[HISS] tetragonal B4CO4 [I-4], (110)-oriented surface, 12.1 Å film: electron affinity (EA) = 2.00 eV
[r2SCAN] monoclinic PbCO2Cl [C2/m], (110)-oriented surface, 8.3 Å film: electron affinity (EA) = 3.32 eV
[MACE-MPA-0 (machine-learned potential)] trigonal PtPd2Te3Se3 [P3m1], neutral Pd vacancy (V_{Pd}) (site 1 of 2), 36-atom cell, from the pure elements: formation enthalpy = 1.77 eV
[PBEsol] orthorhombic MoRhP [Pnma], (010)-oriented surface, 3.9 Å film: density of states within about 0.2 eV of the Fermi energy = 1.200 states/eV per atom
[HSE06] rhombohedral Ti3N [R-3c], (10-10)-oriented surface, 7.3 Å film: computed energy band gap = 0.00 eV
[r2SCAN] Th3P4-type La3Se4: density of states within about 0.4 eV of the Fermi energy = 0.717 states/eV per atom
[r²SCAN+D4] tetragonal LaInO [P4/nmm]: formation enthalpy = -2.31 eV per atom
[rVV10] triclinic Ge3Sb2Se3Te3 [P1], neutral O interstitial (O_{i}), 33-atom cell: density of states within about 0.4 eV of the Fermi energy = 0.289 states/eV per atom